Simulation summary

compound & symmetry & functional & remark & formation energy [eV/atom] \\
\hline
ordered MgS$_{0.5}$Se$_{0.5}$ & F$\bar{4}$3m, no. 216 & PW91 & - & -1.37 \\
ordered PbSe$_{0.5}$Te$_{0.5}$ & Cm, no. 8 & DFT (PBEsol) & - & -0.45 \\
N$_2$NbZr & P$\bar{6}$m2, no. 187 & MS2 & doubtful: it includes the strain energy of another functional's geometry & -1.34 \\
Nb$_2$Ru$_7$Ta$_5$ & P4/mmm, no. 123 & DFT (PBEsol) & - & -0.27 \\
C$_3$Ge$_2$Si$_5$ & R3m, no. 160 & MACE-MPA-0 (machine-learned potential) & - & 0.38 \\
S$_4$Te$_4$VW$_3$ & P3m1, no. 156 & PBE+D3(BJ) & - & -0.52 \\
HfO$_6$Pb$_2$Sn & P4/mmm, no. 123 & DFT (PBEsol) & - & -2.05 \\
MoNbO$_8$V$_2$ & Pm, no. 6 & DFT (PBE) & - & -2.31 \\
Co$_7$Fe & P4/mmm, no. 123 & MACE-MPA-0 (machine-learned potential) & - & 0.03 \\
N$_3$PSi & Amm2, no. 38 & PET-OMat-S (machine-learned potential) & - & -0.68 \\
Ca$_2$F$_2$Fe$_2$OS$_2$ & I4/mmm, no. 139 & rSCAN & doubtful: it includes the strain energy of another functional's geometry & -2.32 \\
ordered GeS$_{1.25}$Se$_{0.75}$ & Cm, no. 8 & SevenNet-0 (machine-learned potential) & - & -0.22 \\
Cu2TaCo3 & Cm & r2SCAN meta-GGA & doubtful: it includes the strain energy of another functional's geometry & 0.16 \\
O$_6$PbSrTi$_2$ & P4mm, no. 99 & DFT (PBEsol) & - & -2.84 \\
AlGaN$_3$Sc & I4mm, no. 107 & DFT (PBE) & doubtful: it includes the strain energy of another functional's geometry & -0.94 \\
WC-type zirconium monotelluride & - & optB86b-vdW & - & -0.95 \\